Nb3Co2RuSi3 (space group P3m1) by SevenNet-l3i5 (machine-learned potential) => shear modulus (VRH average) 27.83 GPa, isotropic Young's modulus in the Voigt–Reuss–Hill (VRH) scheme 79.36 GPa, C11 193.7 GPa, C12 171.4 GPa, C13 161.0 GPa, C33 234.7 GPa
Fe-Au compound FeAu5 (space group C2/m) by PET-OMat-S (machine-learned potential) => shear modulus (VRH average) 18.97 GPa, isotropic Young's modulus in the Voigt–Reuss–Hill (VRH) scheme 54.33 GPa, isotropic Poisson ratio (VRH) 0.432, longitudinal sound velocity vl (polycrystalline) 3.066 km s⁻¹, polycrystalline transverse sound velocity 1.063 km s⁻¹, θD^el 139.5 K